Simulation summary

Q: What does r2SCAN give for TiNi2 (#139)?
A: The ρ_calc is 7.52 g/cm^3, the energy relative to competing phases is 68 meV per atom, the cohesive energy of the solid is 5.04 eV/atom and the DOS(EF) is 0.78 per eV per atom.

Task: estimate the r2SCAN result for wurtz-kesterite Li2CoSnS4.
Answer: largest atomic magnetic moment 2.37 μ_B, μ_0M_s 0.00 T and lowest energy among non-FM spin configurations, referenced to FM -2 meV per magnetic atom

Q: What does DD-RSH-CAM give for K2SiF6 (P-3m1)?
A: The calculated Eg^dir − Eg (DD-RSH-CAM) is 0.01 eV.

Task: estimate the r2SCAN+U result for Ni2MnF6 (#136).
Answer: formation energy from the elements -2.52 eV/atom

Q: What does r2SCAN+rVV10 give for K5NaO2Br2 (#38)?
A: The calculated bandgap energy is 1.62 eV.

Q: What does r2SCAN give for TcO3 (#221)?
A: The formation energy from the elements is -1.45 eV/atom.

Task: estimate the r2SCAN+U result for PdCrCl6 (C2).
Answer: ρ_calc 3.20 g/cm^3 and energy relative to competing phases 18 meV per atom

Task: estimate the r2SCAN+U result for VP2O7 (#9).
Answer: net magnetization 0.10 Bohr magnetons per atom

Task: estimate the r2SCAN+rVV10 result for Ba(OH)2·H2O (#34).
Answer: formation energy from the elements -1.62 eV/atom
As measured, Ba(OH)2(H2O) (phase not stated) has a formation enthalpy of -299 kcal/mol (298 K).

Q: What does HSE06 give for Sm2O2Se (#164) (remark: 4f levels left out)?
A: The calculated bandgap energy is 3.12 eV.

Q: What does r2SCAN give for Li2MgBi (#216)?
A: The largest atomic magnetic moment is 0.19 μ_B, the μ_0M_s is 0.10 T, the absolute DOS spin polarization at EF is 11 % and the lowest energy among non-FM spin configurations, referenced to FM is 6 meV per magnetic atom.

Task: estimate the PBE result for ferroelectric alpha-K2ZnBr4.
Answer: ρ_calc 3.05 g/cm^3, energy relative to competing phases -26 meV per atom and cohesive energy of the solid 2.62 eV/atom